{"formula": "Co12Pd4N3", "sg": "I4/mmm", "xc": "r²SCAN", "net spin moment [μB/atom]": 1.20}
{"formula": "NiMnO3", "sg": "R3c", "experiment": "NiMnO3 (R-3): saturation moment per atom 0.152 μB (0 K)", "xc": "r²SCAN+U", "net spin moment [μB/atom]": 0.20}